α-alumina, N_O, charge 0, spin 1/2, about C2 symmetry, nucleus: Al with 5 O at 1.84 to 2.02 Å and 1 N at 2.02 Å, 2.02 Å from the atom with the most spin, mean of 2 alike | DFT-HSE06 (remark: the sign means little, as η is near 1) | ²⁷Al C_Q: -3.00 MHz | η: 0.90
wurtzite AlN in P63mc, vacancy of N, charge +2, spin 1/2, about C3v symmetry, nucleus: Al with 4 N at 1.86 to 1.93 Å, 5.1 Å from the atom with the most spin, mean of 3 alike | PBEsol on HSE06 geometries | ²⁷Al C_Q: 6.40 MHz | ∫(ρ↑ − ρ↓) dV over the atom's Voronoi cell: 0.002 electrons